DFT results

When Bi3YTe6 (P21/m) is calculated with r²SCAN+rVV10, the electron effective mass m* is 0.67 mₑ.
We ran r²SCAN+rVV10 on Sn2Cs2Sb2Te (C2/m) and found that its wavelength of the dip in reflectivity is 590 nm and its reflectance at the dip is 27 %.